InSb, (110) facet, film thickness 9.2 Å
functional: DFT-PBEsol
mean nearest-neighbour distance: 2.813 Å
film thickness measured between the outermost atomic centers: 7.551 Å
minimum nearest-neighbour distance: 2.801 Å

wurtzite GaAs (P63mc), (11-20) surface, 12.0 Å film
functional: PBE+D3(BJ)
E_vac − E_CBM: 3.68 eV
expt.: GaAs (F-43m): electron affinity = 4.07 eV (p-type)

KS2Y (R-3m, No. 166), (11-20) facet, film thickness 6.1 Å
functional: DFT-PBEsol
ionisation energy: 4.30 eV

ordered Sn0.25Si0.25Ge0.5 (Cm, No. 8)
functional: RPBE
ΔEf: 0.06 eV per atom

ordered Hf0.5Ti0.5O2 (P21/m, No. 11)
functional: DFT-HSE06
calculated lowest direct bandgap: 5.309 eV

GeSSeSn (R3m, No. 160), (11-20) facet, film thickness 4.0 Å
functional: DFT-r2SCAN
mean nearest-neighbour distance: 2.540 Å
film thickness measured between the outermost atomic centers: 2.118 Å
minimum nearest-neighbour distance: 2.521 Å

Bi2MnTe4, neutral Mn-on-Bi antisite (MnBi) in a sheet, vs. pure elements, 28 atoms/cell
functional: DFT-PBEsol
formation enthalpy: 0.79 eV

SnSiGeO6 (P1), neutral O vacancy (site 6 of 6), 27-atom cell
functional: PBE+D3(BJ)
calculated max. energy gap near EF: 3.019 eV
calculated ε(lowest unoccupied) − ε(highest occupied): 3.019 eV